Calculated properties

reaction [Ba(H2O)9]²⁺ + C10H12N2O8⁴⁻ = [Ba(C10H12N2O8)(H2O)2]²⁻ + 7 H2O in water, ligand, in any protonation state: ethylenediaminetetraacetate by ωB97M-V/SMD//B3LYP-D4 with no outer waters (remark: this method missed its lab check; the method's mean absolute error on like measurements is 9.3 log units) => log10 of the binding constant at 25 °C 25.5, standard Gibbs energy of reaction at 25 °C -145.4 kJ/mol
aqueous complex formation ([Ba(H2O)9]^2+ + HO2^- = [Ba(HO2)(H2O)8]^+ + H2O), ligand, in any protonation state: peroxide by PBE0-D3(BJ)/SMD//B3LYP-D4 with 12 explicit outer waters (remark: the same calculation in ωB97M-V/SMD missed its lab check; the method's mean absolute error on like measurements is 3.3 log units) => log10 of the binding constant at 25 °C 1.0
binding of Br⁻ to [RuBr(H2O)5]²⁺ in aqueous solution to form [RuBr2(H2O)4]⁺ and H2O by r2SCAN-D4/SMD//B3LYP-D4 with no outer waters (remark: the same calculation in ωB97M-V/SMD missed its lab check; the method's mean absolute error on like measurements is 10.1 log units) => log10 of the binding constant at 25 °C 12.1
[Cd(C2H4NO2)(H2O)4]⁺(aq) + C2H4NO2⁻(aq) ⇌ [Cd(C2H4NO2)2(H2O)2](aq) + 2 H2O, ligand, in any protonation state: glycinate by r2SCAN-D4/SMD//B3LYP-D4 with no outer waters (remark: the same calculation in ωB97M-V/SMD missed its lab check; the method's mean absolute error on like measurements is 10.1 log units) => log10 of the binding constant at 25 °C 10.1
the aqueous equilibrium [Fe(H2O)6]³⁺ + C6H8N3O2⁻ ⇌ [Fe(C6H9N3O2)(OH)(H2O)3]²⁺ + 2 H2O, ligand, in any protonation state: L-histidinate by LC-ωPBE-D3(BJ)/SMD//B3LYP-D4 with no outer waters (remark: the same calculation in ωB97M-V/SMD missed its lab check; the method's mean absolute error on like measurements is 10.4 log units) => log10 of the binding constant at 25 °C 33.4
complexation equilibrium [Sn(SO4)(H2O)3](aq) + SO4²⁻(aq) ⇌ [Sn(SO4)2]²⁻(aq) + 3 H2O, ligand, in any protonation state: sulfate by ωB97M-V/SMD//B3LYP-D4 with no outer waters (remark: this method missed its lab check; the method's mean absolute error on like measurements is 9.3 log units) => log10 of the binding constant at 25 °C 9.9, standard Gibbs energy of reaction at 25 °C -56.3 kJ/mol
binding of C3H2O4²⁻ to [V(H2O)6]³⁺ in water to give [V(C3H2O4)(H2O)4]⁺ and 2 H2O, ligand, in any protonation state: malonate by r2SCAN-D4/SMD//B3LYP-D4 with no outer waters (remark: the same calculation in ωB97M-V/SMD missed its lab check; the method's mean absolute error on like measurements is 10.1 log units) => log10 of the binding constant at 25 °C 27.6
binding of C3H2O4²⁻ to [Mo(H2O)6]³⁺ in water to give [Mo(C3H2O4)(H2O)4]⁺ and 2 H2O, ligand, in any protonation state: malonate by PBE0-D3(BJ)/SMD//B3LYP-D4 with 12 explicit outer waters (remark: the same calculation in ωB97M-V/SMD missed its lab check; the method's mean absolute error on like measurements is 3.3 log units) => log10 of the binding constant at 25 °C 17.7